According to PET-OMat-S (machine-learned potential), PbCd$_{5}$S$_{4}$Se$_{2}$ in P3m1 (remark: without LO-TO splitting) has a highest optical phonon frequency at Γ of 267 cm⁻¹.